{"compound": "WF6/W(110)", "method": "rev-vdW-DF2", "remark": "an adsorbed state has a lower form, perhaps behind a barrier; some starts fell apart, so it may be short-lived", "change in zero-point vibrational energy (ZPVE) upon adsorption [eV]": -0.03, "net Bader charge of the adsorbate [e]": -0.94, "Δφ on adsorption at 1.14 nm² per adsorbate [eV]": 0.35, "highest-frequency harmonic mode of the adsorbate [1/cm]": 675}